DFT results

RbCuF6 (space group R-3m) (cell parameters taken from RbAgF6) was studied in rSCAN (remark: doubtful), where its average electron effective mass equals 4.43 m_0.

Within r2SCAN meta-GGA, Zn2CdPb4STe6 (space group Cm) is found to have an average electron effective mass of 0.37 m_0.

Hf2ZrSnS8 (space group P1) (at 1 GPa) was studied in r2SCAN+D3(BJ) (remark: doubtful), where its average electron effective mass equals 0.53 m_0.

Within r2SCAN meta-GGA, Ba2NiPtO6 (space group P3m1) is found to have an average electron effective mass of 2.16 m_0.